Computed values

amorphous In-Ga-Zn-O (In:Ga:Zn = 2:3:1), O atom (neighbours Ga at 1.87 Å (which has 6 O), In at 2.08 Å (6 O), In at 2.12 Å (5 O); 3.84 Å from the defect) at an O vacancy (charge +2; the missing O was bonded to 2 In and 2 Zn; nearest metals In at 1.8 Å, Zn at 2.0 Å, Zn at 2.3 Å, In at 3.0 Å and Ga at 3.3 Å), smeared by 1 eV, energy axis anchored to the peak position measured for ZnO; r2SCAN with half a core hole (remark: not checked against measurements; a learned potential made the glass); peak cross-section of the O K-edge absorption (1st of 5 peaks): 0.85 Mb; peak cross-section of the O K-edge absorption (2nd of 5 peaks): 0.77 Mb; peak cross-section of the O K-edge absorption (3rd of 5 peaks): 0.73 Mb; peak cross-section of the O K-edge absorption (4th of 5 peaks): 1.06 Mb; peak cross-section of the O K-edge absorption (5th of 5 peaks): 0.44 Mb
amorphous In-Ga-Zn-O (In:Ga:Zn = 2:1:3), O atom (neighbours Ga at 1.84 Å (which has 4 O), Zn at 2.00 Å (4 O), In at 2.14 Å (6 O), In at 2.36 Å (6 O)), quenched sample no. 5, free of defects, convolved with a 1 eV broadening function, energies calibrated on the observed peak of ZnO; r2SCAN with half a core hole (remark: not checked against measurements; a learned potential made the glass); peak cross-section of the O K-edge absorption (1st of 3 peaks): 1.03 Mb; peak cross-section of the O K-edge absorption (2nd of 3 peaks): 0.94 Mb; peak cross-section of the O K-edge absorption (3rd of 3 peaks): 0.87 Mb
amorphous In-Ga oxide (In:Ga = 3:1), O atom (neighbours Ga at 1.91 Å (which has 4 O), Ga at 2.06 Å (5 O), In at 2.24 Å (6 O), In at 2.30 Å (5 O); 2.44 Å from the defect) at an O vacancy (charge 0; the missing O was bonded to 2 In and 1 Ga; nearest metals In at 1.9 Å, In at 2.1 Å, Ga at 2.1 Å, In at 3.4 Å and In at 3.5 Å), 1 eV broadening, energy scale calibrated to ZnO's measured peak; r2SCAN with a full core hole (remark: not checked against measurements; a learned potential made the glass; it may ionize in a larger cell); peak cross-section of the O K-edge absorption (1st of 5 peaks): 0.74 Mb; peak cross-section of the O K-edge absorption (2nd of 5 peaks): 0.87 Mb; peak cross-section of the O K-edge absorption (3rd of 5 peaks): 0.91 Mb; peak cross-section of the O K-edge absorption (4th of 5 peaks): 0.42 Mb; peak cross-section of the O K-edge absorption (5th of 5 peaks): 0.37 Mb
a-Ga-Zn-O (cation ratio Ga:Zn = 1:5), O atom (neighbours Zn at 1.83 Å (which has 3 O), Zn at 1.89 Å (5 O), Zn at 1.94 Å (4 O); 3.22 Å from the defect) at an O vacancy (charge +2; the missing O was bonded to 4 Zn; nearest metals Zn at 2.3 Å, Zn at 2.7 Å, Zn at 2.8 Å, Zn at 3.4 Å and Zn at 3.7 Å), smeared by 1 eV, energy axis anchored to the peak position measured for ZnO; r2SCAN with half a core hole (remark: not checked against measurements; a learned potential made the glass); peak cross-section of the O K-edge absorption (1st of 4 peaks): 0.67 Mb; peak cross-section of the O K-edge absorption (2nd of 4 peaks): 1.05 Mb; peak cross-section of the O K-edge absorption (3rd of 4 peaks): 0.67 Mb; peak cross-section of the O K-edge absorption (4th of 4 peaks): 0.51 Mb
a-Ga-Zn-O (cation ratio Ga:Zn = 5:1), O atom (neighbours Ga at 1.85 Å (which has 4 O), Ga at 1.87 Å (5 O), Zn at 2.08 Å (4 O)), quenched sample no. 2, free of defects, convolved with a 1 eV broadening function, energies calibrated on the observed peak of ZnO; LAK with a full core hole on r2SCAN geometries (remark: not checked against measurements; a learned potential made the glass); peak cross-section of the O K-edge absorption (1st of 2 peaks): 1.24 Mb; peak cross-section of the O K-edge absorption (2nd of 2 peaks): 1.04 Mb
amorphous In-Ga-Zn-O (In:Ga:Zn = 1:4:1), O atom (neighbours Ga at 1.85 Å (which has 4 O), Ga at 1.94 Å (4 O), In at 2.14 Å (5 O)), quenched sample no. 6, free of defects, convolved with a 1 eV broadening function, energies calibrated on the observed peak of ZnO; r2SCAN with a full core hole (remark: not checked against measurements; a learned potential made the glass); peak cross-section of the O K-edge absorption (1st of 3 peaks): 1.19 Mb; peak cross-section of the O K-edge absorption (2nd of 3 peaks): 1.00 Mb; peak cross-section of the O K-edge absorption (3rd of 3 peaks): 0.38 Mb
a-In-Ga-O (cation ratio In:Ga = 1:2), O atom (neighbours Ga at 1.85 Å (which has 5 O), Ga at 1.91 Å (6 O), In at 2.07 Å (6 O)), quenched sample no. 1, free of defects, convolved with a 1 eV broadening function, energies calibrated on the observed peak of ZnO; r2SCAN with a full core hole (remark: not checked against measurements; a learned potential made the glass); peak cross-section of the O K-edge absorption (1st of 5 peaks): 0.83 Mb; peak cross-section of the O K-edge absorption (2nd of 5 peaks): 0.79 Mb; peak cross-section of the O K-edge absorption (3rd of 5 peaks): 0.87 Mb; peak cross-section of the O K-edge absorption (4th of 5 peaks): 0.88 Mb; peak cross-section of the O K-edge absorption (5th of 5 peaks): 0.40 Mb
underdense amorphous InGaZnO<sub>4</sub> of density 4.75 g/cm³, O atom (neighbours Ga at 1.82 Å (which has 4 O), Ga at 1.85 Å (4 O), In at 2.15 Å (5 O); 3.75 Å from the defect) at an O vacancy (charge +2; the missing O was bonded to 1 In, 1 Ga and 2 Zn; nearest metals Zn at 1.9 Å, Ga at 2.2 Å, In at 2.6 Å, Zn at 2.7 Å and Zn at 3.0 Å), smeared by 1 eV, energy axis anchored to the peak position measured for ZnO; r2SCAN with half a core hole (remark: not checked against measurements; a learned potential made the glass; includes a lasting rearrangement of the glass); peak cross-section of the O K-edge absorption (1st of 4 peaks): 1.08 Mb; peak cross-section of the O K-edge absorption (2nd of 4 peaks): 0.97 Mb; peak cross-section of the O K-edge absorption (3rd of 4 peaks): 0.51 Mb; peak cross-section of the O K-edge absorption (4th of 4 peaks): 0.56 Mb
a-In-Zn-O (cation ratio In:Zn = 1:2), O atom (neighbours Zn at 1.93 Å (which has 4 O), Zn at 1.96 Å (4 O), In at 2.22 Å (6 O), In at 2.32 Å (5 O)), quenched sample no. 1, free of defects, convolved with a 1 eV broadening function, energies calibrated on the observed peak of ZnO; r2SCAN with a full core hole (remark: not checked against measurements; a learned potential made the glass); peak cross-section of the O K-edge absorption (1st of 4 peaks): 1.03 Mb; peak cross-section of the O K-edge absorption (2nd of 4 peaks): 0.80 Mb; peak cross-section of the O K-edge absorption (3rd of 4 peaks): 0.63 Mb; peak cross-section of the O K-edge absorption (4th of 4 peaks): 0.41 Mb
amorphous In-Ga-Zn-O (In:Ga:Zn = 1:2:1), O atom (of a hydroxyl; neighbours Ga at 1.95 Å (which has 5 O), Zn at 1.97 Å (4 O); H at 0.990 Å; 0.99 Å from the defect) at interstitial H (charge +1; as a hydroxyl; nearest metals Zn at 2.2 Å, Zn at 2.6 Å, Ga at 2.7 Å, Ga at 2.8 Å and In at 2.9 Å), smeared by 1 eV, energy axis anchored to the peak position measured for ZnO; LAK with a full core hole on r2SCAN geometries (remark: not checked against measurements; a learned potential made the glass); peak cross-section of the O K-edge absorption (1st of 2 peaks): 1.05 Mb; peak cross-section of the O K-edge absorption (2nd of 2 peaks): 1.18 Mb